Calculated properties

| formula | symmetry | functional | result |
|---|---|---|---|
| rhombohedral Sb2TeBr | R-3m | r²SCAN+rVV10 | ab-plane hole mass 0.60 m_0; c-axis hole effective mass 0.47 m_0 |
| AgAuCr2Se4 | P-6m2 | r2SCAN meta-GGA | ab-plane hole mass 0.70 m_0; c-axis hole effective mass 0.83 m_0 |
| Ca2CoTaO6 | P21/m | r²SCAN+U | hole effective mass along b 0.72 m_0; hole band mass in a direction inclined at 11° to [001] 5.1 m_0; effective mass of holes at 11° to the bc-plane normal 10 m_0 |
| monoclinic LaVO2(IO3)4·H2O | P2_1 | r2SCAN meta-GGA | effective mass of holes at 11° to the bc-plane normal 12 m_0; hole band mass in a direction inclined at 11° to [001] 16 m_0; hole effective mass along b 22 m_0 |
| Li2Mg2(SO4)3 | Pbcn | r2SCAN meta-GGA | hole effective mass along b 2.7 m_0; mh* along a 3.5 m_0; c-axis hole effective mass 12 m_0 |
| tetragonal SrTe2 | I4/mcm | r²SCAN+rVV10 | ab-plane hole mass 0.27 m_0; c-axis hole effective mass 1.6 m_0 |
| K4TcO5 | I4 | r2SCAN meta-GGA | ab-plane hole mass 36 m_0 |
| rhombohedral K7BaLu2B15O30 | R32 | r2SCAN meta-GGA | ab-plane hole mass 5.3 m_0; c-axis hole effective mass 4.5 m_0 |
| MgTi2O4 | P1 | r²SCAN+U | c-axis hole effective mass 3.5 m_0 |
| triclinic C26H22MnN12 | P-1 | r²SCAN+rVV10 | mh* (4° from b) 34 m_0 |
| tetragonal Cs3Cd2Br2Cl5 | I4/mmm | r²SCAN+rVV10 | ab-plane hole mass 1.9 m_0; c-axis hole effective mass 16 m_0 |
| orthorhombic C6H7BrO3 | P2_12_12_1 | r²SCAN+rVV10 | c-axis hole effective mass 6.0 m_0; mh* along a 6.6 m_0; hole effective mass along b 11 m_0 |
| triclinic Ti3BrCl7 | P1 | r²SCAN+U+rVV10 | mh* (2° from b) 8.7 m_0 |
| monoclinic Rb2Ag2ThS4 | C2/m | r²SCAN+rVV10 | hole effective mass along b 0.46 m_0; mh* along a 3.1 m_0 |
| orthorhombic magnesium hafnate | Cmcm | r2SCAN meta-GGA | hole effective mass along b 1.2 m_0; c-axis hole effective mass 1.3 m_0; mh* along a 1.4 m_0 |
| monoclinic LiTlZnSe2 | C2/m | r2SCAN meta-GGA | hole effective mass at 5° from the c* axis 0.35 m_0; hole effective mass along b 0.99 m_0; hole effective mass at 5° from the a axis 2.5 m_0 |
| orthorhombic Rb2KNpO5 | Immm | r2SCAN meta-GGA | hole effective mass along b 3.0 m_0; mh* along a 3.9 m_0; c-axis hole effective mass 4.8 m_0 |
| triclinic C15H17N3OS | P-1 | r²SCAN+rVV10 | hole effective mass along b 0.73 m_0 |
| C10H10Cl4N6Zn | Cmc21 | r²SCAN+rVV10 | hole effective mass along b 7.6 m_0; c-axis hole effective mass 8.1 m_0 |
| triclinic C16H10CdN4O4S2 | P-1 | r²SCAN+rVV10 | mh* (4° from b) 2.7 m_0; hole effective mass at 5° from the c* axis 26 m_0; effective mass of holes at 8° to the bc-plane normal 39 m_0 |
| rhombohedral manganese sesquioxide | R-3 | r²SCAN+U | ab-plane hole mass 2.8 m_0; c-axis hole effective mass 22 m_0 |
| orthorhombic RbBa2BiO5 | Immm | r2SCAN meta-GGA | hole effective mass along b 2.9 m_0; c-axis hole effective mass 3.7 m_0; mh* along a 5.9 m_0 |
| monoclinic NiTeO4 | P2/m | r²SCAN+U+rVV10 | hole effective mass along b 1.1 m_0 |
| Cu2(OH)3Cl | Pnma | r2SCAN meta-GGA | hole effective mass along b 5.2 m_0; c-axis hole effective mass 5.3 m_0; mh* along a 34 m_0 |
| Ba3MnS5 | I4/mcm | r²SCAN+rVV10 | ab-plane hole mass 5.0 m_0; c-axis hole effective mass 0.94 m_0 |
| Tl5LaCl8 | I-4 | r²SCAN+rVV10 | ab-plane hole mass 2.2 m_0; c-axis hole effective mass 1.2 m_0 |
| orthorhombic Sr2La6Cu3TiO16 | Cmmm | r2SCAN meta-GGA | mh* along a 1.7 m_0; hole effective mass along b 20 m_0 |
| trigonal RbKOsF6 | P312 | r2SCAN meta-GGA | c-axis hole effective mass 46 m_0 |
| YPTeSe3 | P-1 | r²SCAN+rVV10 | hole effective mass mh* at 3° from the b* axis 0.25 m_0; hole effective mass along [101] 1.3 m_0; mh* at 4° from [10−1] 2.1 m_0 |
| rhombohedral In3CrO6 | R-3 | r²SCAN+U | ab-plane hole mass 15 m_0; c-axis hole effective mass 12 m_0 |
| RbFeInCl6 | C2 | r²SCAN+U+rVV10 | mh* along a 4.5 m_0 |
| FeIrCl6 | P-31c | r²SCAN+U+rVV10 | ab-plane hole mass 4.4 m_0; c-axis hole effective mass 4.9 m_0 |